Calculated properties

Within r2SCAN meta-GGA, Sc10Zr2Co4N in P-1 (no spin) is found to have a volume of 18.9 Å³ per atom.
Within r2SCAN meta-GGA, Y8Zr4Co5Al in Immm is found to have a volume of 22.8 Å³ per atom.
Within r2SCAN meta-GGA, SrBi3 in Pm-3m is found to have a volume of 32.2 Å³ per atom.
Lu2TlB3 in P-3m1 was studied in r2SCAN+rVV10, where its volume equals 14.5 Å³ per atom.